[LAK on r2SCAN geometries] amorphous In-Ga-Zn-O (In:Ga:Zn = 2:3:1), O atom (bonded to 2 In and 2 Ga at 1.87 to 2.59 Å), quenched sample no. 3, free of defects (remark: such values missed their lab check; a learned potential made the glass): quadrupole coupling C_Q of ¹⁷O = 3.64 MHz
[LAK on r2SCAN geometries] amorphous In-Ga-Zn-O (In:Ga:Zn = 1:3:2), O atom (bonded to 3 Ga; 2.09 Å from the defect) at an O vacancy with one H 3.9 Å away (charge -1; as H on metal; the missing O was bonded to 1 Ga and 3 Zn; the metals nearest to the vacant site are Ga at 1.6 Å, Zn at 1.6 Å, Ga at 2.0 Å, Ga at 3.2 Å and Ga at 3.3 Å) (remark: such values missed their lab check; a learned potential made the glass; it may ionize in a larger cell; metals trap two of the electrons, and in HSE06 such forms are almost never as stable as charge +1): quadrupole coupling C_Q of ¹⁷O = 4.78 MHz
[DFT (r2SCAN)] amorphous Ga-Zn mixed oxide with a molar Ga-to-Zn ratio of 5:1, O atom (of a hydroxyl; neighbours Ga at 1.90 Å (which has 3 O), Ga at 1.97 Å (5 O); H at 0.968 Å; 0.97 Å from the defect) at interstitial H (charge -1; as a hydroxyl; nearest metals Ga at 2.4 Å, Ga at 2.5 Å, Zn at 2.8 Å, Ga at 2.9 Å and Ga at 3.0 Å) (remark: such values missed their lab check; a learned potential made the glass; metals trap two of the electrons; includes a lasting rearrangement of the glass): quadrupole coupling C_Q of ¹⁷O = -6.51 MHz, field-gradient asymmetry η = 0.76
[r2SCAN with semicore states] amorphous In-Zn oxide (In:Zn = 1:5), O atom (bonded to 1 In and 4 Zn at 2.00 to 2.17 Å), defect-free, quenched sample 3 (remark: such values missed their lab check; a learned potential made the glass; the sign means little, as η is near 1): quadrupole coupling C_Q of ¹⁷O = -2.08 MHz